With DFT (r2SCAN), we obtain for As2Ga2Mg (space group P2/m, No. 10) a g(E_F) of 0.048 per eV per atom.